Computed values

Within r2SCAN+rVV10, a bilayer of α-In2Se3-type In2Te3 (fourfold side down) sliding from AbBcA BcCaB to AbBcA CaAbC stacking (stacking sequence read from the bottom up, capital letters denote anions) (remark: not checked against measurements; rough, as the gap is nearly or fully closed; a layer's own planes slip at some shifts, so it may keep its form only by symmetry; a change to the β form may be easier than sliding) is found to have a sliding barrier (out of AbBcA BcCaB stacking) of 29.00 meV per unit cell, a sliding barrier per area (out of AbBcA BcCaB stacking) of 1.791 meV/Å² and a sliding barrier (out of AbBcA CaAbC stacking) of 21.18 meV per unit cell.